Ta2Mo (space group I4/mmm), neutral H at an interstitial site (H_i), 27 atoms per supercell | rev-vdW-DF2 | electronic DOS in a window of about ±0.4 eV centered on the Fermi energy 0.847 states/eV per atom